First-principles data

1. SiC (space group P63mc), cleavage on the (10-10) plane, 6H polytype, a cut that shares one atomic plane's atoms between the two sides, with Si and C outermost on both sides: DFT-r2SCAN (remark: this cut was chosen for its relaxed work, and a flat one may break fewer bonds) rigid-body separation energy E_sep at a crack opening of 0.15 Å 0.282 J/m², rigid-body separation energy E_sep at a crack opening of 0.3 Å 0.929 J/m², rigid-body separation energy E_sep at a crack opening of 0.45 Å 1.737 J/m², rigid-body separation energy E_sep at a crack opening of 0.54 Å 2.250 J/m², rigid-body separation energy E_sep at a crack opening of 0.6 Å 2.592 J/m², rigid-body separation energy E_sep at a crack opening of 0.8 Å 3.701 J/m²